DFT results

compound, symmetry, functional, remark, formation energy [eV/atom]
TiNiSi4, F222, LAK, doubtful: it includes the strain energy of another functional's geometry, 0.00